Simulation summary

Formula & Space group & Case & Theory & Remark & Mean electron effective mass [m_e] \\
\hline
SrZnSbH & P3m1, trigonal & - & DFT (LDA) & - & 0.23 \\
In2Al5As4P3 & R3m, rhombohedral & - & DFT-PBEsol & - & 0.35 \\
BePbN2 & I-42d, tetragonal & - & DFT-PBEsol & doubtful: the gap is so narrow that the bands may be inverted & 0.05 \\
NaCl-type sodium bromide & - & ε = +2% along [110], all other strain components zero & DFT-r2SCAN & - & 0.33 \\
SrVP2O8 & C2/m, monoclinic & - & DFT-HSE06 & doubtful & 3.53 \\
ordered Ga0.2Al0.8Sb & R3m, rhombohedral & - & DFT-r2SCAN & - & 0.10 \\
Al3As2P & Imm2, orthorhombic & - & N12 & doubtful & 0.33 \\
Y2Sc2InN5 & Immm, orthorhombic & - & DFT-r2SCAN & - & 0.34 \\